First-principles data

GGA-PBEsol gives Ni₇Au (space group Fm3̄m, no. 225) a bulk elastic modulus of 220 GPa.

SCAN predicts that LiZrPt₂ (space group Fm3̄m, no. 225) (at 6 GPa) has a theoretical bandgap of 0.00 eV.

GGA-PBE predicts that TiTaC₂ (space group R3m, no. 160) (+1% biaxial strain in the (0001) plane) has a density of states within about 0.2 eV of the Fermi energy of 0.357 states/eV per atom, a Fermi velocity averaged over the Fermi surface of 4.792 10⁵ m/s, an elastic strain energy of 2.459 meV per atom and a mean in-plane stress σ_∥ (positive = tensile) of 2.975 GPa.

HSE06 hybrid DFT gives B₂NP (space group P6̄m2, no. 187) a theoretical direct gap E_g,dir of 0.799 eV.

SevenNet-0 (machine-learned potential) predicts that Ca2TiNbO6 (space group P4/mmm) has a frequency of the lowest Γ-point optical mode (negative values denote imaginary frequencies) of -202.5 cm^-1.

GGA-PBE gives Mg₂Co₃O₅ (space group I4̄m2, no. 119) (at 12 GPa) a maximum local spin moment of 2.344 Bohr magnetons.

GGA-PBE gives γ-MoC (space group P6̄m2, no. 187) (+1% uniaxial strain along [0001], other dimensions held) a density of states within about 0.2 eV of the Fermi energy of 0.219 states/eV per atom, a Fermi velocity averaged over the Fermi surface of 5.372 10⁵ m/s, an elastic strain energy of 2.650 meV per atom and a longitudinal stress in uniaxial tension (+) or compression (−) of 8.362 GPa.

GGA-PBE predicts that Ti₃VO₈ (space group Cm, no. 8) has a cell parameter a of 12.28 Å, a b of 3.762 Å, a c lattice constant of 6.590 Å, a density of 3.680 g/cm³, an average nearest-neighbor distance of 1.846 Å and an angle β between the conventional lattice vectors a and c of 107.1 °.